The Ge_Si–Sn_Si center in α-quartz silicon(IV) oxide (charge -1, spin 1/2, about C1 symmetry, nucleus: Si with 4 O at 1.58 to 1.63 Å, 3.34 Å from the atom with the most spin) was studied in DFT-HSE06 (remark: a lower, rearranged state exists; the isotropic part lacks core polarization), where its smallest-magnitude principal value of the ²⁹Si hyperfine tensor equals -12.5 MHz, its middle principal silicon-29 HFC value by magnitude equals -12.6 MHz and its ²⁹Si A-tensor eigenvalue of greatest magnitude equals -14.9 MHz.